Calculated properties

Au(O) Σ11 (113)/[1-10] symmetric tilt grain boundary, fcc Au host with O at the boundary, ground-state solute position, one solute per 0.71 nm² of boundary | DFT (r2SCAN) | nearest Au neighbour distance from the O solute: 2.18 angstrom | Bader charge of the O solute: -0.89 e | Voronoi cell volume of the O solute: 13.7 Å3